DFT results

crystal & space group & system & theory & remark & result \\
\hline
am-InGaZnO₄ & - & O atom (bonded to 1 In, 1 Ga and 2 Zn; 3.22 Å from the defect) at an O vacancy holding one H (charge +1; as H on metal; the missing O was bonded to 1 In, 1 Ga and 1 Zn; nearest metals Ga at 1.7 Å, Zn at 2.1 Å, In at 2.3 Å, Zn at 2.8 Å and Zn at 3.0 Å) & LAK on r2SCAN geometries & such values missed their lab check; a learned potential made the glass & quadrupole coupling C_Q of ¹⁷O 1.74 MHz \\
the aqueous cleavage of the Si-O bond of Si(OH)3-OH by F⁻ & - & 3 further explicit waters, etchant at 1 mol/L, associative path & ωB97M-V/SMD//B3LYP-D4 & this method missed its lab check & Gibbs energy of the reactant complex relative to the separated reactants (25 °C) 11.5 kJ/mol; Gibbs energy of the first transition state relative to the separated reactants (Si-F forms, 25 °C) 35.4 kJ/mol; Gibbs energy of the intermediate relative to the separated reactants (adduct, 25 °C) 28.5 kJ/mol; Gibbs energy of the second transition state relative to the separated reactants (Si-O breaks and 2 H transfers, 25 °C) 75.6 kJ/mol; Gibbs energy of the product complex relative to the separated reactants (25 °C) 24.7 kJ/mol \\
Hf₀.₅Zr₀.₅O₂:(Sc,Nb) in the polar Pca2₁ phase, on 12.5% and 12.5% of cation sites respectively & - & zero pressure, one Hf₁₂Zr₁₂Sc₄Nb₄O₆₄ SQS & r2SCAN+rVV10 & - & volume per cation site 33.05 Å³; mean polar displacement of the anions from their fluorite sites 0.287 Å \\
gas-phase dissociative electron attachment e⁻ + AlCl2(Me-amd) → AlCl(Me-amd)⁻ + Cl & - & Me-amd: N,N'-dimethylacetamidinato & r2SCAN-D4//ωB97X-D3(BJ) & not checked against measurements & thermochemical threshold energy at 0 K 4.57 eV \\
germanium & - & Fᵢ–V_Ge pair, N↑ − N↓ equivalent to 2 μB at q = -1 and 1 μB at q = -2 & HISS & the spin is unsure; such values missed their lab check & relaxation energy (charge -1, from the geometry of charge -2) 0.15 eV; relaxation energy (charge -2, from the geometry of charge -1) 0.15 eV \\
single Ti adatom on free-standing pristine graphene under 4% biaxial tensile strain & - & - & rev-vdW-DF2 on r2SCAN+rVV10 geometries & the same calculation in r2SCAN+rVV10 missed its lab check & binding energy (at its deepest site, against the free atom, positive if bound) 2.18 eV; energy relative to the free atom (at the transition state for passing through) 3.22 eV \\
(2×1)-reconstructed Si(001) slab with the remaining surface sites capped by Cl atoms & - & reaction CH3* + H* → CH4(g) (recombinative desorption) at the two atoms of one dimer (Si-CH3 and Si-H), simulation box cross-sectional area: 2.36 nm2 & r2SCAN+rVV10 & the reference surface relaxed to a lower form & change in the cell's outward dipole (at the transition state, from the surface before the step) 0.10 e Å; Hirshfeld charge of the reacting H atom (at the transition state) 0.04 e; Hirshfeld charge of the reacting C atom (at the transition state) -0.14 e; change in the cell's outward dipole (after the step, with any gaseous product gone, from the surface before the step) -0.14 e Å \\
oxygen interstitial in the subsurface region of IrSi(011) (Si-terminated) & - & axes b < a < c, 1.3 O atoms/nm², most stable site up to 2.15 Å deep & r2SCAN+rVV10 on rescaled rev-vdW-DF2 geometries & the same calculation in rev-vdW-DF2 missed its lab check on pure metals & absorption energy (O taken from gaseous H2O minus H2, negative if exothermic) 1.94 eV; energy relative to O on the surface 1.92 eV \\
SiH₃Br adsorbed on Si-terminated TiSi₂(111) (Strukturbericht C54) & - & - & r2SCAN+rVV10//rev-vdW-DF2 & the same calculation in rev-vdW-DF2 missed its lab check; a pose with a barely broken bond is lower; some starts fell apart, so it may be short-lived & adsorption energy (negative if bound) -0.32 eV; formation energy (against SiH4(g), HBr(g) and H2(g)) -1.09 eV \\
t-phase ZrO₂ (space group P42/nmc) & - & epitaxially strained to the (001) plane of the polar phase at +2% biaxial strain, in its own lowest-energy orientation & DFT (LDA) & the same calculation in r2SCAN+rVV10 missed its lab check; the tetragonal cell is distorted, and is tetragonal only on average & energy relative to the polar Pca21 film -19.2 meV per formula unit \\
silicon carbide & F4̄3m, cubic & P on Si's site at the coherent twin boundary on (111), rotational twin, charge state +1 & PBEsol on r2SCAN geometries & not checked against measurements & segregation energy (on the site nearest the fault plane, negative if bound, from the side of the polar fault on which the guest's energy is lower) 0.142 eV; segregation energy (on the lowest site near the fault, negative if bound, from the side of the polar fault on which the guest's energy is lower) 0.004 eV \\
gaseous BMe(NMe3) & - & name: methyl(trimethylamine)boron & CCSD(T)//ωB97X-D3(BJ) & not checked against measurements & vertical ionization energy 5.88 eV; adiabatic ionization energy 5.34 eV \\
Si(001)-2x1:Cl & - & reaction GeH2(g) + Cl* → GeH2Cl* (insertion in a surface bond) at a surface Ge atom next to Si, slab model with a 2.36 nm² lateral cell & ωB97M-V//r2SCAN+rVV10 & not checked against measurements; a barrierless path may exist & activation barrier (from the adsorbed state) 0.18 eV; transition-state energy (relative to the separated reactants) -0.30 eV; reverse barrier 1.77 eV; overall barrier (largest rise from any state to a later one) 0.18 eV \\
boron–cesium neutral-atom pair in isolation & - & lowest-lying state found, measured from the free-atom dissociation limit & scalar-relativistic LDA & not checked against measurements & interaction energy (2 Å apart) -0.029 eV; interaction energy (2.2 Å apart) -0.891 eV; interaction energy (2.4 Å apart) -1.291 eV \\
dissociation step SiC(CH₃)(NCH₃)₂(ad) → MeC(NMe)2(ad) + Si(ad) on Ru(101̄1) & - & Me-amd: N,N'-dimethylacetamidinate & rev-vdW-DF2 & not checked against measurements & reaction energy (each species adsorbed separately) -1.45 eV \\
gaseous Si(tBu)Cl3⁻ & - & doublet, anion of: (tert-butyl)trichlorosilane & ωB97X-D3(BJ) & - & lowest Hirshfeld spin population on one Cl atom 0.05; highest Hirshfeld spin population on one Cl atom 0.18 \\
ruthenium silicide Ru₂Si & Pnma, orthorhombic & jump of one host Ru atom into a neighboring Ru vacancy, 2.75 Å hop, Δr = (-0.35, 0, 0.28) in fractional coordinates, Ru 4c site (NN Si, 2.45 Å) → Ru 4c site (NN Si, 2.44 Å) & r2SCAN + a wind-force scattering model & this method missed its lab check; may depend on the cell's size; its sign is often wrong in transition metals & electron-wind coefficient K, the wind's effective charge times the resistivity (negative if pushed along the electron flow) (current along the jump) -75 μΩ cm; electron-wind coefficient K, the wind's effective charge times the resistivity (negative if pushed along the electron flow) (current along a) -93 μΩ cm; electron-wind coefficient K, the wind's effective charge times the resistivity (negative if pushed along the electron flow) (current along c) -61 μΩ cm \\
Ni(acac)2(ad) → Ni(CH₃C(O)CHC(CH₂)O)(acac)(ad) + H(ad) on the (111) face of nickel & - & acac: acetylacetonate & RPBE//rev-vdW-DF2 & - & energy of the transition state relative to the gas-phase reactant 1.96 eV \\
gaseous SbCl2 & - & name: antimony dichloride & r2SCAN-D4//ωB97X-D3(BJ) & not checked against measurements & vertical ionization energy 8.38 eV; adiabatic ionization energy 8.33 eV; vertical electron affinity 1.50 eV \\
amorphous mixed oxide of indium, gallium and zinc in the atomic proportions 1:1:2 & - & O atom (bonded to 2 Ga and 1 Zn; 3.99 Å from the defect) at interstitial H (charge -1; as a hydroxyl; nearest metals Ga at 2.3 Å, Zn at 2.4 Å, Zn at 2.5 Å, Zn at 2.5 Å and In at 3.1 Å) & LAK on r2SCAN geometries & such values missed their lab check; a learned potential made the glass; it may ionize in a larger cell; metals trap two of the electrons, and in HSE06 such forms are almost never as stable as charge +1 & quadrupole coupling C_Q of ¹⁷O 3.63 MHz \\
single I-for-Ta substitution 4.2 Å under the terminating Si plane of TaSi₂(101̄2) & - & - & r2SCAN+rVV10 on rescaled rev-vdW-DF2 geometries & the same calculation in rev-vdW-DF2 missed its lab check on pure metals; metastable, as a structure with a displaced host atom lies lower & substitution energy (I taken from gaseous HI minus ½ H2, Ta returned to solid Ta) 7.26 eV \\
gaseous InCl2(dmae)⁺ & - & doublet, rearranged, cation of: dichloro(2-dimethylaminoethoxo)indium & ωB97X-D3(BJ) & - & zero-point energy 3.970 eV \\
iron & Im3̄m, cubic & pure shear stress on the (112) plane in the [1̄1̄1] direction & RPBE & functionals differ widely for this metal & true shear stress (at 17.5% shear strain) 5.20 GPa; true shear stress (at 21% shear strain) 5.07 GPa \\
an intermediate of the gas-phase oxidative addition Rh(MeCp) + H2 → RhH2(MeCp) & - & triplet, with both the old and the new bonds & ωB97M-V//ωB97X-D3(BJ) & not checked against measurements & enthalpy at 298 K relative to the separated reactants -70.3 kJ/mol \\